First-principles data

When calcium ferrite (CaFe2O4) (R-3m) is calculated with HSE06, the calculated Eg^dir is 3.22 eV. As measured, CaFe2O4 (Pnma) has a band gap of 1.9 eV (p-type).

We ran r2SCAN on HfYGe2N5 (P-6m2) and found that its calculated Eg^dir is 0.36 eV.

We ran r2SCAN+rVV10 on InAsSe3 (Pnma) and found that its calculated Eg^dir is 0.63 eV.

We ran r2SCAN+U on VF3 (R-3c) and found that its calculated Eg^dir is 1.26 eV.

We ran HSE06 on SnAlGaMgAs4 (I-4) and found that its calculated Eg^dir is 1.36 eV.

We ran HSE06 on Sn2ZrO4 (P4/nmm) and found that its calculated Eg^dir is 2.14 eV and its calculated band gap with SOC is 0.81 eV.

We ran HSE06 on Rb2K2TiSiF12 (R-3m) and found that its calculated Eg^dir is 7.11 eV.

We ran r2SCANh on NaTaWO6 (Pnma) and found that its calculated Eg^dir is 4.42 eV, its calculated band gap with SOC is 4.38 eV, its calculated density is 5.80 g/cm3 and its E_compound − E_competing phases is 29 meV per atom.

When Sc2O3 (R-3c) (no spin) is calculated with r2SCAN+U, the calculated Eg^dir is 4.86 eV. In the lab, Sc2O3 (cubic, Ia-3) shows a band gap of 6.0 eV.

When Cu2GeO5 (Pm) is calculated with r2SCAN, the calculated Eg^dir is 0.26 eV.

We ran HSE06 on Bi2Se3 (Fd-3m) and found that its calculated Eg^dir is 1.31 eV. In the lab, Bi2Se3 (R-3m) shows a band gap of 0.3 eV (298 K).

We ran HSE06 on InGd3O6 (R-3) and found that its calculated Eg^dir is 5.20 eV and its calculated band gap with SOC is 4.96 eV.